{"formula": "amorphous ternary oxide containing indium and gallium in a mole ratio of 1 to 2", "case": "O atom (bonded to 1 In and 2 Ga; 3.24 Å from the defect) at an O vacancy (charge 0; the missing O was bonded to 1 In and 2 Ga; nearest metals In at 1.7 Å, Ga at 1.8 Å, Ga at 2.8 Å, Ga at 3.1 Å and In at 3.3 Å)", "xc": "r2SCAN meta-GGA", "remark": "not checked against measurements; a learned potential made the glass; includes a lasting rearrangement of the glass; with the core hole its sign may differ", "initial-state O 1s binding energy relative to the average for oxygen in the defect-free film [eV]": 0.27, "initial-state ΔBE(O 1s) vs. the same atom without the defect [eV]": 0.06}